DFT results

transition-state theory on HSE06-D3(BJ)//r2SCAN+rVV10 predicts that the reaction [C11H19O2]* + Mo(CO)6 → [C11H19O2]Mo(CO)5* + CO at a full inhibitor layer of 2,2,6,6-tetramethyl-3,5-heptanedione (enol) (bound by Hthd + OH* → C11H19O2* + H2O; 1.8 per nm²) on amorphous Al2O3 with 7.2 OH per nm² (1.11 nm² cell, gas at 10 Pa) (remark: not checked against measurements; one patch of a glass that a learned potential made; the slab has a lower form; with estimated vibrations) has an Arrhenius parameter Ea for the rate constant from the adsorbed state at 250 °C of 2.04 eV, a log10 of the forward rate constant from the adsorbed state (s⁻¹) at 250 °C of -7.4, a lg(k_rev/s⁻¹), T = 250 °C of 6.7 and a lg of the reactive collision probability at the surface at 250 °C of -20.7.